Computed values

Formula & Space group & System & Method & Result & experimental value \\
\hline
KNiF3 & P4/mmm & at 1.5 GPa & DFT-LDA & calculated energy band gap 0.18 eV & KNiF3 (cubic perovskite, Pm-3m) at ambient pressure: band gap 6.2 eV (approximate value) \\
ordered NbW0.5Mo0.5O4 & C2/m, #12 & - & HSE06 hybrid DFT & total magnetic moment per atom 0.12 μ_B/atom & - \\